Calculated properties

bare Cu(100), ordered monolayer of the carboxylic acid C5H10O2 (R-COOH → RCOO* + ½ H2, R = butyl), 4.51 molecules per nm², 2 per cell by r²SCAN+rVV10 on rev-vdW-DF2 geometries (remark: this kind of calculation missed its lab check; such changes were mostly too negative) → work function change upon coating -1.04 eV
trigonal V2N [No. 162], H bound to the V vacancy, H adjacent to 5 V and 2 N, including the cost of creating the V vacancy, relative to gas-phase H2 and pure vanadium by PBEsol on rescaled r²SCAN geometries (remark: not checked against measurements) → dissolution energy neglecting zero-point vibrations 2.55 eV, solution energy including r2SCAN zero-point energy 2.61 eV
an isolated pair of neutral He and Fe atoms, lowest electronic state found, spin-unrestricted by scalar-relativistic r²SCAN → N↑ − N↓ at 2.6 Å separation 4, N↑ − N↓ at 2.8 Å separation 4, N↑ − N↓ at 3 Å separation 4
shorted thin-film capacitor of wurtzite-structured Al0.67Sc0.33N(0001) with Ti-terminated TiN(111) as top and bottom electrodes, 8 cation planes thick, ordered alloy with zigzag chains of the rarer cation, rock-salt TiN strained to fit the film, abrupt single-domain model, with 1 N added for each outermost cation at its top interface, polarized away from the top interface by PBEsol on r²SCAN+rVV10 geometries (remark: the same calculation in HSE06 missed its lab check; the electrode is strained by up to 5.6%; an electrode reconstructed) → electron Schottky barrier height with polarization pointing away from the interface 1.79 eV, Schottky barrier for electrons ΦBn (P toward the contact) 1.34 eV, depth of the valence-band maximum below the electrode Fermi level (P away from the interface) 0.96 eV, hole barrier height for polarization directed toward the interface 1.41 eV
RhSn4 [I41/acd], r2SCAN structure by HSE06 + Boltzmann transport with a constant mean free path (remark: the same calculation in r2SCAN missed its lab check) → Hall carrier concentration nH at 295 K (from the magnitude of the mean RH) 9.15 ×10²² cm⁻³, Hall mobility per nanometre of carrier mean free path (T = 295 K) 0.300 cm²/Vs
zincblende GaAs [No. 216], Sr on the Ga site by r²SCAN → number of unpaired electrons (q = 0) 1, number of unpaired electrons (q = -1) 0.0
nitrogen substituting for oxygen in amorphous indium gallium zinc oxide (In:Ga:Zn = 3:1:2), O site with bonds of 1.85 Å to Ga, 2.02 and 2.05 Å to Zn and 2.11 Å to In before substitution by HISS (remark: a learned potential made the glass; not checked against measurements, and a related check on crystals missed; a single hole may be bound too weakly; one site in one model) → (-/0) level's depth below the conduction band minimum 1.09 eV, (-/0) level relative to the valence band maximum 1.96 eV
Ru(0001) (bare) versus SiOCH, represented by methylated amorphous SiO2 with 2.8 Si–CH3 and 1.4 OH per nm², initial uptake of (ethylcyclopentadienyl)(pyrrolyl)ruthenium after the inhibitor bis(dimethylamino)dimethylsilane (100 Pa; a full layer wherever it stays), under 10 Pa of precursor by transition-state theory on optB88-vdW//r²SCAN+rVV10 (no better than guessing on published processes) (remark: r2SCAN+rVV10 missed its lab check on sticking probabilities; first steps on ideal surfaces, not a film's selectivity; one patch of a glass that a learned potential made; the slab may have a lower form; this approach missed its lab check on selectivity; uptake on Ru(0001) may be too high; uptake on SiOCH is rough) → log10(R_Ru(0001)/R_SiOCH) for uptake at 150 °C -0.6, log10(R_Ru(0001)/R_SiOCH) for uptake at 250 °C -1.5, log10(R_Ru(0001)/R_SiOCH) for uptake at 350 °C -1.8